Simulation summary

ZrVTe8 (space group P422) was studied in r2SCAN (remark: doubtful: it includes the strain energy of another functional's geometry), where its ΔE_f equals -0.41 eV/atom.